Calculated properties

* orthorhombic AlCrS$_3$ (space group Pnma): r2SCAN largest on-site spin moment (sphere-integrated) 2.78 μB, average spin splitting within 1 eV below the valence band maximum 0.013 eV, average spin splitting in the lowest 1 eV of unoccupied states 0.010 eV, energy by which the best altermagnetic configuration is favored over the best non-altermagnetic one 0.4 meV per magnetic atom
* α-NaAlH$_4$: r²SCAN shifted to the HSE06 gap static index of refraction (electronic only) 1.71, electronic part of the relative permittivity (ε$_{el}$) 2.94, RI at 589 nm 1.75, long-wavelength birefringence 0.015, optical birefringence at 589 nm 0.017, Abbe no. 28